Simulation summary

crystal & system & theory & remark & result \\
\hline
amorphous oxide with a metal composition of In:Ga:Zn = 2:2:1 & O atom (bonded to 2 In and 1 Ga; 2.47 Å from the defect) at interstitial H (charge -1; as a hydroxyl; nearest metals Ga at 2.7 Å, In at 2.7 Å, In at 2.8 Å, In at 2.9 Å and In at 3.1 Å) & LAK on r²SCAN geometries & such values missed their lab check; a learned potential made the glass; metals trap two of the electrons, and in HSE06 such forms are almost never as stable as charge +1 & C_Q (e²qQ/h) of ¹⁷O 5.05 MHz \\
amorphous oxide with a metal composition of In:Ga:Zn = 10:1:1 & O atom (bonded to 3 In; 2.32 Å from the defect) at interstitial H (charge -1; as a hydroxyl; nearest metals In at 2.6 Å, Ga at 2.6 Å, Ga at 2.8 Å, In at 2.8 Å and In at 3.1 Å) & HSE06 on r²SCAN geometries & such values missed their lab check; a learned potential made the glass; it may ionize in a larger cell; metals trap two of the electrons, and in HSE06 such forms are almost never as stable as charge +1; includes a lasting rearrangement of the glass; the sign means little, as η is near 1 & C_Q (e²qQ/h) of ¹⁷O -4.11 MHz \\
a-Ga$_{2}$O$_{3}$ & O atom (bonded to 3 Ga; 3.94 Å from the defect) at an O vacancy (charge 0; the missing O was bonded to 3 Ga; nearest metals Ga at 1.5 Å, Ga at 1.7 Å, Ga at 2.0 Å, Ga at 2.8 Å and Ga at 3.1 Å) & r2SCAN meta-GGA & such values missed their lab check; a learned potential made the glass & C_Q (e²qQ/h) of ¹⁷O 6.04 MHz; EFG asymmetry parameter η 0.17 \\
amorphous InGaZnO4 & O atom (bonded to 4 Zn; 2.61 Å from the defect) at interstitial H (charge -1; as H on metal; nearest metals Zn at 1.7 Å, Ga at 1.8 Å, Zn at 2.7 Å, Ga at 2.9 Å and Zn at 3.0 Å) & HSE06 on r²SCAN geometries & such values missed their lab check; a learned potential made the glass; usually not the lowest form at this charge & C_Q (e²qQ/h) of ¹⁷O 2.20 MHz \\
amorphous In-Ga-Zn oxide (In:Ga:Zn = 3:1:2) & O atom (bonded to 1 In and 2 Zn; 2.93 Å from the defect) at interstitial H (charge -1; as a hydroxyl; nearest metals Zn at 2.2 Å, In at 2.4 Å, In at 2.6 Å, In at 2.7 Å and Ga at 3.0 Å) & r2SCAN meta-GGA & such values missed their lab check; a learned potential made the glass; metals trap two of the electrons, and in HSE06 such forms are almost never as stable as charge +1 & C_Q (e²qQ/h) of ¹⁷O 2.55 MHz; EFG asymmetry parameter η 0.23 \\
amorphous In-Ga-Zn oxide (In:Ga:Zn = 2:1:2) & O atom (bonded to 2 In and 2 Zn; 3.47 Å from the defect) at an O vacancy holding two H (charge 0; as two H on metals; the missing O was bonded to 3 In and 1 Ga; nearest metals Ga at 1.9 Å, In at 2.3 Å, In at 2.6 Å, In at 2.6 Å and Ga at 3.3 Å) & r2SCAN meta-GGA & such values missed their lab check; a learned potential made the glass & C_Q (e²qQ/h) of ¹⁷O -2.31 MHz; EFG asymmetry parameter η 0.63 \\
amorphous oxide with a metal composition of In:Ga:Zn = 2:1:1 & O atom (bonded to 3 In and 1 Ga at 1.84 to 2.61 Å), pristine structure from quench run 3 & LAK on r²SCAN geometries & such values missed their lab check; a learned potential made the glass & C_Q (e²qQ/h) of ¹⁷O 4.42 MHz \\
amorphous oxide with a metal composition of In:Ga:Zn = 1:3:6 & O atom (bonded to 1 Ga and 3 Zn; 3.38 Å from the defect) at interstitial H (charge +1; as a hydroxyl; nearest metals Zn at 2.2 Å, Zn at 2.4 Å, Zn at 2.4 Å, Ga at 2.6 Å and Zn at 2.8 Å) & r2SCAN meta-GGA & such values missed their lab check; a learned potential made the glass; includes a lasting rearrangement of the glass & C_Q (e²qQ/h) of ¹⁷O -2.49 MHz; EFG asymmetry parameter η 0.75 \\
amorphous gallium zinc oxide with an atomic Ga:Zn ratio of 2:1 & O atom (bonded to 2 Ga and 1 Zn at 1.83 to 1.96 Å), pristine structure from quench run 1 & r2SCAN meta-GGA & such values missed their lab check; a learned potential made the glass & C_Q (e²qQ/h) of ¹⁷O 6.51 MHz; EFG asymmetry parameter η 0.21 \\
amorphous In-Ga-Zn oxide (In:Ga:Zn = 1:1:4) & O atom (bonded to 2 Ga and 1 Zn; 3.03 Å from the defect) at an O vacancy (charge +2; the missing O was bonded to 2 Ga and 1 Zn; nearest metals Zn at 2.6 Å, Ga at 3.0 Å, Zn at 3.1 Å, Ga at 3.1 Å and In at 3.1 Å) & HSE06 on r²SCAN geometries & such values missed their lab check; a learned potential made the glass; includes a lasting rearrangement of the glass & C_Q (e²qQ/h) of ¹⁷O 5.72 MHz \\
amorphous In-Zn oxide (In:Zn = 1:3) & O atom (bonded to 2 In and 2 Zn; 3.35 Å from the defect) (the higher in coupling of 2 such) at interstitial H (charge -1; as a hydroxyl; nearest metals Zn at 2.3 Å, Zn at 2.4 Å, In at 2.7 Å, Zn at 2.7 Å and Zn at 2.8 Å) & r2SCAN meta-GGA & such values missed their lab check; a learned potential made the glass; it may ionize in a larger cell; metals trap two of the electrons, and in HSE06 such forms are almost never as stable as charge +1 & C_Q (e²qQ/h) of ¹⁷O 2.10 MHz; EFG asymmetry parameter η 0.19 \\
amorphous indium gallium oxide with an atomic In:Ga ratio of 2:1 & O atom (bonded to 2 In and 1 Ga; 1.63 Å from the defect) at interstitial H (charge -1; as a hydroxyl; nearest metals In at 2.5 Å, Ga at 2.5 Å, In at 2.6 Å, In at 2.6 Å and In at 2.9 Å) & LAK on r²SCAN geometries & such values missed their lab check; a learned potential made the glass; it may ionize in a larger cell; metals trap two of the electrons, and in HSE06 such forms are almost never as stable as charge +1; includes a lasting rearrangement of the glass & C_Q (e²qQ/h) of ¹⁷O 4.38 MHz \\
amorphous oxide with a metal composition of In:Ga:Zn = 5:1:6 & O atom (bonded to 4 Zn; 2.77 Å from the defect) at interstitial H (charge -1; as H on metal; nearest metals Zn at 1.7 Å, In at 2.0 Å, In at 2.8 Å, In at 3.0 Å and Zn at 3.1 Å) & HSE06 on r²SCAN geometries & such values missed their lab check; a learned potential made the glass; usually not the lowest form at this charge; the sign means little, as η is near 1 & C_Q (e²qQ/h) of ¹⁷O 1.73 MHz \\
amorphous oxide with a metal composition of In:Ga:Zn = 5:1:3 & O atom (bonded to 2 In and 1 Ga; 2.73 Å from the defect) at an O vacancy holding two H (charge 0; as two H on metals; the missing O was bonded to 2 In and 1 Zn; nearest metals In at 2.1 Å, In at 2.1 Å, Zn at 2.2 Å, In at 3.2 Å and Zn at 3.2 Å) & LAK on r²SCAN geometries & such values missed their lab check; a learned potential made the glass & C_Q (e²qQ/h) of ¹⁷O 3.59 MHz \\
amorphous In-Ga-Zn oxide (In:Ga:Zn = 1:3:2) & O atom (bonded to 2 In and 1 Zn; 2.71 Å from the defect) at an O vacancy (charge 0; the missing O was bonded to 3 In and 1 Ga; nearest metals Ga at 1.7 Å, In at 2.2 Å, In at 2.5 Å, In at 2.6 Å and Zn at 3.1 Å) & LAK on r²SCAN geometries & such values missed their lab check; a learned potential made the glass & C_Q (e²qQ/h) of ¹⁷O 4.94 MHz \\
amorphous oxide with a metal composition of In:Ga:Zn = 1:1:2 & O atom (bonded to 1 Ga and 2 Zn at 1.84 to 1.93 Å) (the higher in coupling of 2 such), pristine structure from quench run 5 & LAK on r²SCAN geometries & such values missed their lab check; a learned potential made the glass & C_Q (e²qQ/h) of ¹⁷O 4.04 MHz \\
amorphous oxide with a metal composition of In:Ga:Zn = 1:2:1 & O atom (bonded to 1 In and 2 Ga; 3.45 Å from the defect) at interstitial H (charge +1; as a hydroxyl; nearest metals Zn at 2.5 Å, Zn at 2.5 Å, Zn at 2.5 Å, Ga at 3.2 Å and Ga at 3.2 Å) & r2SCAN meta-GGA & such values missed their lab check; a learned potential made the glass & C_Q (e²qQ/h) of ¹⁷O 6.43 MHz; EFG asymmetry parameter η 0.31 \\
amorphous indium gallium oxide with an atomic In:Ga ratio of 3:1 & O atom (bonded to 3 In and 1 Ga at 1.97 to 2.30 Å), pristine structure from quench run 2 & r2SCAN meta-GGA & such values missed their lab check; a learned potential made the glass & C_Q (e²qQ/h) of ¹⁷O 2.34 MHz; EFG asymmetry parameter η 0.75 \\
amorphous In-Ga-Zn oxide (In:Ga:Zn = 3:1:1) & O atom (neighbours Ga at 1.84 Å (which has 5 O), Zn at 1.97 Å (5 O), In at 2.17 Å (6 O), In at 2.20 Å (4 O); 3.68 Å from the defect) at an O vacancy holding one H (charge -1; as H on metal; the missing O was bonded to 3 In; nearest metals In at 1.8 Å, In at 1.9 Å, In at 2.1 Å, Ga at 3.5 Å and In at 3.7 Å) & HSE06 on r²SCAN geometries & such values missed their lab check; a learned potential made the glass; it may ionize in a larger cell; metals trap two of the electrons, and in HSE06 such forms are almost never as stable as charge +1 & C_Q (e²qQ/h) of ¹⁷O -2.04 MHz; EFG asymmetry parameter η 0.52 \\